Li12Sb3As (Pm-3m) | PBEsol | harmonic mean of the directional hole effective masses 0.288 m₀ | VRH shear modulus G 29.55 GPa | Hill-averaged Young's modulus 69.40 GPa | ω<sub>max</sub>(Γ) of the simulation cell 419.6 cm^-1 | energy relative to the composition-weighted average of Li<sub>3</sub>Sb and Li<sub>3</sub>As in their Fm-3m forms 7.053 meV/atom | ν (Hill average) 0.174
IrTa<sub>3</sub>Zr<sub>2</sub> (R-3m, rhombohedral) | r2SCAN | formation energy from the elements -0.43 eV atom⁻¹